Computed values

We ran r2SCAN+rVV10 on a free-standing (110) film of 10 cation layers cut from zinc blende (F-43m) AlN (indexed with a = 4.4 Å, b = 4.4 Å, c = 4.4 Å, no adsorbates) (remark: not checked against measurements; the k-mesh can miss a band edge) and found that its E_vac − E_CBM(bulk) averaged over both faces is 2.54 eV. We ran transition-state theory on r2SCAN+rVV10 (no better than guessing on published processes) on the initial uptake of SiH2I2 after the inhibitor (dimethylamino)trimethylsilane (100 Pa; a full layer wherever it stays) on bare W(110) versus amorphous Si3N4 with surface densities of 4.3 nm⁻² NH2 and 4.3 nm⁻² NH (P_prec = 10 Pa) (remark: this method missed its lab check on sticking probabilities; first steps on ideal surfaces, not a film's selectivity; one patch of a glass that a learned potential made; the slab has a lower form; this approach missed its lab check on selectivity; uptake on W(110) is rough) and found that its decadic logarithm of the uptake rate ratio r(W(110))/r(Si3N4) at 250 °C is -6.5, its decadic logarithm of the uptake rate ratio r(W(110))/r(Si3N4) at 400 °C is -4.9 and its decadic logarithm of the uptake rate ratio r(W(110))/r(Si3N4) at 550 °C is -3.8. We ran transition-state theory on rev-vdW-DF2//r2SCAN+rVV10 on the reaction Ru(tmm)(CO)3 → Ru(tmm)(CO)2* + CO* (with further changes of bonds; Ru(tmm)(CO)3 = tricarbonyl(trimethylenemethane)ruthenium) on bare C54-TiSi2(001) (1.57 nm² cell, gas at 10 Pa) (remark: this method missed its lab check on sticking probabilities; a higher saddle may lie on the way; other bonds change too; the slab has a lower form; with estimated vibrations) and found that its log10[k(250 °C)/s⁻¹] for the adsorbed precursor state reacting is 9.3. When the reaction O-H* + Mo(PhEt)2 → O-Mo(PhEt)(PhEt·H)* (Mo(PhEt)2 = bis(ethylbenzene)molybdenum) at a full inhibitor layer of bis(dimethylamino)dimethylsilane (bound by SiMe2(NMe2)2 + H* → SiC4H12N* + C2H7N; 2.1 per nm²) on amorphous SiO2 with 4.1 OH per nm² (1.45 nm² cell, gas at 10 Pa) is calculated with transition-state theory on r2SCAN+rVV10 (remark: not checked against measurements; one patch of a glass that a learned potential made; the slab has a lower form; with estimated vibrations), the log10 of the prefactor of the reaction from the adsorbed state in s⁻¹ at 250 °C is 12.7 and the log10[k(250 °C)/s⁻¹] for the adsorbed precursor state reacting is -9.0. When a vacancy on the aluminum sublattice (VAl) in tantalum trialuminide (Al3Ta) in I4/mmm (Al 2b site, D0_22 structure) is calculated with LAK + defect scattering theory (remark: not checked against measurements; only the initial slope, as a whole at.% may add far less; spin-orbit coupling would change it), the isotropic average of the dilute-limit defect resistivity per at.% is 73.5 μΩ cm per at.%. We ran harmonic transition-state theory on rev-vdW-DF2 on the reaction Cu(hfac)(vtms)* → Cu(vtms)* + hfac* on Cu(111) (hfac: hexafluoroacetylacetonate, vtms: vinyltrimethylsilane, SiC5H12) (remark: this method missed its lab check on barriers) and found that its log10 of the forward rate constant in s⁻¹ at 200 °C is 10.7, its log10 of the forward rate constant in s⁻¹ at 300 °C is 11.3, its log10 of the forward rate constant in s⁻¹ at 400 °C is 11.7 and its log10 of the probability of reaction per surface impingement from the gas at 300 °C is 0.0. We ran vdW-DF2 on CH2(ads) on clean Co(0001) (associative (non-dissociative) adsorption at 1.19 nm⁻²) and found that its shortest adsorbate–surface C–Co distance is 2.00 Å. When the gas-phase reaction Te(nPr)2 → Te(nPr) + nPr is calculated with PBE0-D3(BJ), the Te-C internuclear distance to the outgoing ligand in the undissociated reactant is 2.148 Å, the overall Wiberg-Mayer bond order between the leaving ligand and the rest of the complex is 0.97, the relaxed force constant of the bond that breaks is 208 N/m, the total Bader charge of the departing ligand in the reactant complex is -0.19 e and the electronic dissociation energy to frozen fragments is 278 kJ mol⁻¹. When an F atom (bonded to Ru of the surface) of intact adsorbed ClF3 on (2×2)-O_hcp/Ru(0001) at θ_O = 0.25 (adsorbate coverage of 0.99 per nm²) is calculated with r2SCAN ΔSCF on r2SCAN+rVV10 geometries (remark: its lab check passed, but had no case like this; partly dissociated, with a bond stretched by over 18%; at best metastable, as a reacted form is lower), the F 1s core-electron binding energy (CEBE) from EF on a scale anchored to one measured line is 682.61 eV. We ran DFT-r2SCAN on an O atom (bonded to 1 In and 2 Ga; 3.59 Å from the defect) at an O vacancy (charge +2; the missing O was bonded to 1 In and 2 Ga; nearest metals Ga at 1.8 Å, In at 2.3 Å, Ga at 2.7 Å, Ga at 2.8 Å and In at 3.2 Å) in In-Ga-O in the amorphous phase (In:Ga at. ratio 1:1) (remark: such values missed their lab check; a learned potential made the glass; includes a lasting rearrangement of the glass) and found that its ¹⁷O QCC (C_Q) is 4.58 MHz and its ηQ is 0.41. When the gas-phase reaction [Zr(NEtMe)4]2 → 2 Zr(NEtMe)4 is calculated with ωB97M(2)//PBE0-D3(BJ) (remark: not checked against measurements), the dissociation enthalpy ΔH at 298 K is 70.3 kJ mol⁻¹. We ran DFT-r2SCAN on the beryllium–sulfur complex (BeGa–SO) in β-gallium sesquioxide (charge +3, at a 6-fold site of Ga and a 4-fold site of O, C1 but nearly Cs symmetry, atom: the defect's Be, with 3 O and 1 S as neighbours) (remark: the structure may be metastable in r2SCAN) and found that its largest wavenumber from the one-atom partial Hessian (rest of the lattice frozen) is 733 cm-1, its second-highest vibrational wavenumber from the single-atom partial Hessian (all other atoms frozen) is 651 cm-1 and its Einstein-oscillator wavenumber ν̃_E for one atom vibrating along its axis of smallest force constant in an otherwise rigid lattice is 528 cm-1. We ran DFT-r2SCAN on an O atom (bonded to 1 In and 2 Ga; 3.68 Å from the defect) at interstitial H (charge -1; as H on metal; nearest metals Ga at 1.5 Å, Ga at 2.5 Å, Zn at 2.8 Å, Ga at 3.3 Å and Ga at 3.4 Å) in amorphous InGaZnO4 of low density (5.53 g/cm³) (remark: not checked against measurements; a learned potential made the glass; usually not the lowest form at this charge; includes a lasting rearrangement of the glass; without the cell's charged background, about 0.2 eV higher per unit of positive charge; with the core hole its sign may differ) and found that its O 1s binding energy shift in the initial-state approximation, relative to the O mean in the pristine film is 0.38 eV and its defect-induced initial-state shift in the O 1s binding energy of the same atom is -0.09 eV. We ran r2SCAN+rVV10 on MoO2Cl2 adsorbed on bare monoclinic HfO2(001) (coverage 0.95 per nm², intact) (remark: partly dissociated, with a bond stretched by over 18%; the surface is metastable, as it has a lower form; at best metastable, as a reacted form is lower in r2SCAN+rVV10; a bond of the surface opens) and found that its shortest adsorbate–surface Cl–Hf distance is 2.52 Å, its shortest adsorbate–surface Mo–O distance is 1.92 Å, its shortest adsorbate–surface O–Hf distance is 2.03 Å, its largest Δd(Mo-Cl) on adsorption is 0.418 Å and its largest Δd(Mo-O) on adsorption is 0.143 Å. When HfCl4 adsorbed on a full inhibitor layer of (dimethylamino)trimethylsilane (bound by SiMe3(NMe2) + H* → SiC3H9* + C2H7N; 2.7 per nm²) on amorphous WO3 slab with a surface OH density of 4.1 per nm², modeling the native oxide on tungsten (at a gas pressure of 10 Pa, in a 1.46 nm² simulation cell) is calculated with transition-state theory on HSE06-D3(BJ)//r2SCAN+rVV10 (remark: not checked against measurements; one patch of a glass that a learned potential made; with estimated vibrations), the log10(equilibrium coverage) of the molecularly adsorbed species at 250 °C, as a fraction of sites and with reactions neglected is -8.1. When a Si atom (bonded to 3 H and N; one of 3 alike) of intact adsorbed trisilylamine on amorphous Al2O3 with 7.2 F per nm² (coverage 0.90 per nm²) is calculated with HSE06 ΔSCF on r2SCAN+rVV10 geometries (remark: not checked against measurements; one small patch, and a learned potential made the glass; the surface is metastable, as it has a lower form), the Si 2p3/2 XPS chemical shift vs. the Si atom bonded to 3 H and N in the free SiH3(NSi2H6) molecule is 0.80 eV. When the reaction H2* → 2 H* on Rh(111) precovered with 7.9 H per nm² (1.01 nm² cell) is calculated with rev-vdW-DF2 (remark: this method missed its lab check on clean surfaces' barriers), the forward activation barrier from the adsorbed reactant is 0.02 eV, the reverse barrier referenced to the products adsorbed separately is 0.56 eV, the transition-state level on the energy profile, with the gas-phase reactant as zero is -0.38 eV and the change in transition-state energy from the clean surface, with both energies relative to the gas is 0.07 eV. When a Ga atom (neighbours O at 1.87, 1.88 and 1.92 Å; H at 1.54 Å; nearest metal In at 2.93 Å; 1.54 Å from the defect) at an O vacancy holding two H (charge 0; as two H on metals; the missing O was bonded to 1 In and 2 Ga; nearest metals Ga at 1.9 Å, In at 2.4 Å, In at 3.1 Å, Ga at 3.3 Å and Ga at 3.4 Å) in In-Ga-O in the amorphous phase (In:Ga at. ratio 1:2) is calculated with LAK on r2SCAN geometries (remark: such values missed their lab check; a learned potential made the glass; includes a lasting rearrangement of the glass), the quadrupole interaction constant C_Q of the ⁷¹Ga nucleus is -33.3 MHz and the ηQ is 0.47. We ran HSE06-D3(BJ)//r2SCAN+rVV10 on the reaction Ti* + 2 AlCl3(g) → [2 Al in Ti's place, with 2 Cl adsorbed]* + TiCl4(g) at a top Ti atom (originally bonded to 5 O) on bare (110) surface of rutile TiO2 (1.15 nm² supercell) (remark: not checked against measurements; sensitive to the slab's thickness; the new atom lies far from the old one's site) and found that its energy of reaction for the conversion is -3.36 eV. When thermal ALD of TiAl on Al-terminated γ-TiAl(110) from Ti(CH3)Cl3, then Al(CH3)3, then H2 (doses: 10 Pa for 2 s then 100 Pa for 10 s then 100 Pa for 10 s, with 5 s purges) is calculated with a mean-field microkinetic model on r2SCAN+rVV10//rev-vdW-DF2 (worse than guessing on published processes) (remark: this model missed its lab check; growth from the precursor alone may be false; the model has no sink for the precursor's carbon, so any that stays limits growth; saturation is unsure, as dense layers rebuild the surface; the slab's lower magnetic state isn't used; the cycles deposit an excess of the co-reactant's metal, with solid C favoured; the co-reactant alone keeps depositing its own metal; the precursor alone deposits more if its residues can form a compound), the net Al growth per cycle at 400 °C is 3.6 atoms/nm² and the net Ti growth per cycle at 400 °C is 0.00 atoms/nm². When near-interfacial H_i defect in an a-ZrO2/a-Al2O3 stack (z = 3.3 Å into a-ZrO2 (z = 0 at interface 1), nearest bonded atoms 1 O at q = +1 and 2 Zr at q = -1) is calculated with HISS (remark: one site in one model; shallow levels aren't counted), the preferred charge state for a Fermi level at the valence band top of amorphous ZrO2 is 1 e and the equilibrium charge state at EF = EC in a-ZrO2 is -1 e. We ran a collision-limit estimate on ωB97M(2)//PBE0-D3(BJ) on the gas-phase reaction MoCl(OiPr)4 → MoCl(OiPr)3 + OiPr (remark: not checked against measurements) and found that its log10 of the upper limit to the high-pressure-limit rate constant (s⁻¹) at 200 °C is -12.7, its log10 of the upper limit to the high-pressure-limit rate constant (s⁻¹) at 300 °C is -7.0 and its log10 of the upper limit to the high-pressure-limit rate constant (s⁻¹) at 400 °C is -2.9. When the etch step (*Ge)(*GeH)(*Si)SiF + HF(g) → (*GeH)(*Si)SiF2 + *GeH (HF breaking the Si-Ge back bond) on Si0.5Ge0.5(100)-2×1 with one H saturating the dangling bond of each dimer atom (Si site with initial bond lengths Si–F 1.61 Å, Si–Si 2.36 Å, Si–Ge 2.39 and 2.46 Å, cleavage of the 2.39 Å bond, 1.22 nm² surface cell) is calculated with r2SCAN+rVV10 (remark: this method missed its lab check on barriers; one random arrangement of the alloy), the activation energy from the adsorbed state is 1.46 eV, the E(TS) − E(separated reactants) is 1.07 eV and the backward barrier is 1.77 eV. When Al–N bond cleavage in Al(OH)2(H2O)-NHAl(OH)2(H2O) (AlN cluster model) by two HF molecules in aqueous solution (3 more waters included explicitly, 1 mol dm⁻³ etchant with its components already associated, metal first takes up the new ligand) is calculated with r2SCAN-D4/SMD//B3LYP-D4 (remark: this method missed its lab check; the change with temperature is unreliable; rough, as its top isn't a saddle; the metal has fewer neighbors than in many solids, so may react far more easily than its film; the metal may hold too few waters; ωB97M-V's barriers on metals are below measured ones; forms with a further bridge, which can be much lower, were left out), the log₁₀(k_TST/s⁻¹) per bond (80 °C, [preassociated etchant] = 1 M) is 5.0.